L10 InMg, biaxially strained by -1% in the (110) plane
functional: DFT (PBE)
density of states within about 0.2 eV of the Fermi level: 0.409 states/eV per atom
mean Fermi velocity: 12.67 10⁵ m/s
energy relative to the unstrained cell: 1.186 meV/atom
mean in-plane stress, positive in tension: -0.741 GPa